Simulation summary

Task: estimate the r²SCAN result for an O atom (of a hydroxyl; neighbours In at 2.06 Å (which has 4 O), In at 2.30 Å (5 O); H at 0.968 Å; 0.97 Å from the defect) at interstitial H (charge +1; as a hydroxyl; nearest metals In at 2.6 Å, In at 2.6 Å, Zn at 3.7 Å, Zn at 3.7 Å and Zn at 3.8 Å) in InGaZnO4 in a low-density amorphous state at 4.75 g/cm³ (remark: such values missed their lab check; a learned potential made the glass).
Answer: C_Q (e²qQ/h) of ¹⁷O 7.84 MHz and asymmetry parameter of the nuclear quadrupole interaction 0.67

Q: What does LAK on r²SCAN geometries give for an O atom (bonded to 4 Zn; 3.53 Å from the defect) at an O vacancy holding two H (charge +2; as one H on metal and a hydroxyl; the missing O was bonded to 2 In and 2 Zn; nearest metals Zn at 1.9 Å, In at 2.0 Å, In at 2.3 Å, Zn at 3.0 Å and Zn at 3.5 Å) in a-InZnO (In:Zn = 1:2) (remark: such values missed their lab check; a learned potential made the glass)?
A: The C_Q (e²qQ/h) of ¹⁷O is 0.79 MHz.

Q: What does r²SCAN give for an O atom (bonded to 2 In and 2 Zn; 2.84 Å from the defect) at an O vacancy (charge +2; the missing O was bonded to 3 In and 1 Zn; nearest metals Zn at 2.1 Å, In at 2.2 Å, In at 2.5 Å, In at 2.7 Å and Zn at 3.4 Å) in amorphous In-Zn oxide (In:Zn = 1:1) (remark: such values missed their lab check; a learned potential made the glass; the sign means little, as η is near 1)?
A: The C_Q (e²qQ/h) of ¹⁷O is -1.60 MHz and the asymmetry parameter of the nuclear quadrupole interaction is 0.97.

Q: What does HSE06 on r²SCAN geometries give for an O atom (bonded to 2 In and 1 Ga; 2.60 Å from the defect) at interstitial H (charge -1; as H on metal; nearest metals Ga at 1.6 Å, In at 1.8 Å, Ga at 3.3 Å, In at 3.3 Å and In at 3.5 Å) in a-InGaO (In:Ga = 1:1) (remark: such values missed their lab check; a learned potential made the glass; usually not the lowest form at this charge; includes a lasting rearrangement of the glass)?
A: The C_Q (e²qQ/h) of ¹⁷O is 6.23 MHz.

Q: What does HSE06 on r²SCAN geometries give for an O atom (bonded to 2 In and 2 Ga at 1.96 to 2.24 Å) in a-InGaO (In:Ga = 1:5) (non-defective cell, melt-quench realization 2) (remark: such values missed their lab check; a learned potential made the glass)?
A: The C_Q (e²qQ/h) of ¹⁷O is -3.17 MHz.

Task: estimate the r²SCAN result for an O atom (bonded to 1 In, 1 Ga and 1 Zn; 2.49 Å from the defect) at an O vacancy holding one H (charge +1; as H on metal; the missing O was bonded to 1 In, 1 Ga and 2 Zn; nearest metals Ga at 1.8 Å, Zn at 1.9 Å, In at 2.4 Å, Zn at 2.6 Å and Ga at 3.6 Å) in amorphous mixed oxide of indium, gallium and zinc in the atomic proportions 1:3:2 (remark: such values missed their lab check; a learned potential made the glass).
Answer: C_Q (e²qQ/h) of ¹⁷O 4.44 MHz and asymmetry parameter of the nuclear quadrupole interaction 0.28

Task: estimate the r²SCAN result for an O atom (bonded to 2 Ga and 2 Zn at 1.85 to 2.36 Å) in amorphous mixed oxide of indium, gallium and zinc in the atomic proportions 2:1:2 (non-defective cell, melt-quench realization 3) (remark: such values missed their lab check; a learned potential made the glass).
Answer: C_Q (e²qQ/h) of ¹⁷O 2.60 MHz and asymmetry parameter of the nuclear quadrupole interaction 0.58

Task: estimate the HSE06 on r²SCAN geometries result for an O atom (bonded to 2 Ga; to 2 Ga and 1 Zn without the defect; 1.43 Å from the defect) at interstitial H (charge -1; as a hydroxyl; nearest metals Zn at 2.3 Å, Zn at 2.4 Å, Ga at 2.6 Å, Ga at 2.6 Å and Ga at 2.9 Å) in a-GaZnO (Ga:Zn = 1:2) (remark: such values missed their lab check; a learned potential made the glass; metals trap two of the electrons, and in HSE06 such forms are almost never as stable as charge +1).
Answer: C_Q (e²qQ/h) of ¹⁷O -5.83 MHz

Q: What does HSE06 on r²SCAN geometries give for an O atom (of a hydroxyl; neighbours In at 2.13 Å (which has 5 O), In at 2.27 Å (6 O); H at 0.969 Å; 0.97 Å from the defect) at interstitial H (charge -1; as a hydroxyl; nearest metals In at 2.6 Å, In at 2.7 Å, Zn at 2.8 Å, Ga at 2.8 Å and Zn at 3.2 Å) in amorphous mixed oxide of indium, gallium and zinc in the atomic proportions 2:1:1 (remark: such values missed their lab check; a learned potential made the glass; it may ionize in a larger cell; metals trap two of the electrons, and in HSE06 such forms are almost never as stable as charge +1; the sign means little, as η is near 1)?
A: The C_Q (e²qQ/h) of ¹⁷O is 7.15 MHz and the asymmetry parameter of the nuclear quadrupole interaction is 0.82.

Q: What does HSE06 on r²SCAN geometries give for an O atom (bonded to 3 In and 1 Zn; 3.35 Å from the defect) at an O vacancy holding two H (charge +2; as one H on metal and a hydroxyl; the missing O was bonded to 3 In; nearest metals In at 2.1 Å, In at 2.5 Å, Zn at 2.8 Å, In at 2.9 Å and Zn at 3.4 Å) in amorphous mixed oxide of indium, gallium and zinc in the atomic proportions 4:2:3 (remark: such values missed their lab check; a learned potential made the glass)?
A: The C_Q (e²qQ/h) of ¹⁷O is 3.29 MHz.

Task: estimate the r²SCAN with semicore states result for an O atom (bonded to 3 Ga at 1.84 to 1.98 Å) in Ga2O3 in the amorphous phase (non-defective cell, melt-quench realization 2) (remark: such values missed their lab check; a learned potential made the glass).
Answer: C_Q (e²qQ/h) of ¹⁷O 5.12 MHz

Task: estimate the LAK on r²SCAN geometries result for an O atom (bonded to 4 In; 2.88 Å from the defect) at an O vacancy holding one H (charge +1; as H on metal; the missing O was bonded to 4 In; nearest metals In at 2.0 Å, In at 2.2 Å, In at 2.8 Å, In at 3.0 Å and In at 3.6 Å) in a-InZnO (In:Zn = 5:1) (remark: such values missed their lab check; a learned potential made the glass).
Answer: C_Q (e²qQ/h) of ¹⁷O -1.85 MHz